Simulation summary

Calculations on thermal atomic layer deposition of Ir on Ir(111) using IrF6, CH3CH2I and H2, pulsed in that order (doses: 10 Pa for 2 s then 100 Pa for 10 s then 100 Pa for 10 s, with 5 s purges) with a mean-field microkinetic model on rev-vdW-DF2 (worse than guessing on published processes) (remark: this model missed its lab check; whether it grows is reversed if a metal atom can join or leave the film with one halogen; no growth of Ir, with solid C favoured; that may be false, as this functional puts deposition too far uphill) yield a net growth per cycle (GPC) of Ir at 200 °C of 0.00 atoms/nm².